{"formula": "bare Si(100), with buckled dimers (p(2×2))", "case": "surface Si atom (bonded to 3 Si, and to O of the adsorbate; 0.4 Å below the adsorbate-free surface's top heavy atom) beside intact adsorbed Mo(CO)6, coverage 0.85 per nm²", "xc": "r2SCAN+rVV10", "remark": "at best metastable, as a reacted form is lower", "shortest bond length Si-Si [Å]": 2.35, "longest bond length Si-Si [Å]": 2.40, "bond length Si-O (to the adsorbate) [Å]": 1.95}